According to r2SCAN, Ga<sub>2</sub>AlPAs<sub>2</sub> (C2, monoclinic) has a unit-cell parameter a of 5.603 Å, a unit cell dimension b of 16.78 Å and a length of lattice vector c of 5.601 Å.
According to PBEsol, a film with its surfaces parallel to the (10-11) planes of Ba<sub>2</sub>Sr<sub>7</sub> (approximately 10 Å thick, {811} in cubic notation) has a D(E) averaged from about 0.2 eV below to about 0.2 eV above E<sub>F</sub> of 1.458 states/eV per atom.
At the PET-OMat-S (machine-learned potential) level, Ag<sub>2</sub>CdGeTe<sub>2</sub>S<sub>2</sub> (C2, monoclinic) (remark: doubtful: the cell and its end members may not have kept one structure) shows a ΔE<sub>mix</sub> vs. I-4 Ag<sub>2</sub>CdGeTe<sub>4</sub> and I-4 Ag<sub>2</sub>CdGeS<sub>4</sub> of 29.11 meV/atom.
At the r2SCAN level, WIr<sub>3</sub>(1 1 1) (Pm-3m, cubic) (8.9-Å-thick slab) shows a mean nearest-neighbour distance of 2.612 Å, a z<sub>max</sub> − z<sub>min</sub> of the slab's atomic positions of 6.628 Å and a shortest interatomic distance of 2.565 Å.